DFT results

At the DFT-LDA level, a (100) slab of intermetallic TiPd (about 11 Å thick) shows an E_vac − E_F of 4.47 eV.

At the hybrid DFT (HSE06) level, the (10-10) surface of Pd2Sn (space group P-62m) (12.8 Å film) shows an E_vac − E_F of 4.64 eV.